At the PET-OMat-S+D3(BJ) (machine-learned potential) level, S-site Se (Se_S) (3-fold site) in rhombohedral antimony trisulfide (#166) (on 1 of 21 sublattice sites) shows a substitution energy of 0.09 eV.

According to vdW-DF-cx, W-site Nb (Nb_W) (site 3 of 3) in tetragonal tungsten molybdenum oxide (W3MoO12) (#75) (on 1 of 6 sublattice sites) (remark: doubtful: it includes the strain energy of another functional's geometry) has a substitution energy of 0.22 eV.

According to DFT (PBE), P-site Se (Se_P) (site 1 of 3) in a sheet of germanium phosphide (on 1 of 18 sublattice sites) (remark: doubtful: it includes the strain energy of another functional's geometry) has a substitution energy of 0.55 eV.

According to DFT (PBEsol), Pd-site Li (Li_Pd) in monoclinic Pt-Pd compound Pt3Pd2 (#12) (on 1 of 12 sublattice sites) has a substitution energy of -1.24 eV.